With r²SCAN, we obtain for Y2Ni3RuGa4 (#115) a shortest Ni–Ga bond length of 2.33 angstrom, a shortest Ru–Ga bond length of 2.43 angstrom and a shortest Y–Ga bond length of 3.12 angstrom.
Calculations on TmPd2Sn (#225) with r²SCAN yield a shortest Pd–Sn bond length of 2.89 angstrom and a shortest Tm–Pd bond length of 2.89 angstrom.
With r2SCAN+U, we obtain for NiSeO2 (#1) a shortest Se–O bond length of 1.69 angstrom and a shortest Ni–O bond length of 1.93 angstrom.
With r²SCAN, we obtain for Rb2Al2Si3O10 (#43) a shortest Si–O bond length of 1.61 angstrom, a shortest Al–O bond length of 1.74 angstrom and a shortest Rb–O bond length of 2.92 angstrom.